Crystal & Symmetry & Functional & Density [g/cm³] & Energy above competing phases [meV/atom] & Cohesive energy [eV/atom] \\
\hline
sodium actinium chloride NaAcCl4 & I41/a & DFT-PBE & 3.68 & 14 & 4.04 \\